Computed values

According to LDA, a 2D sheet of brucite-type H2NiO2 (1 layer) has an E_vac − E_CBM of 1.1 eV.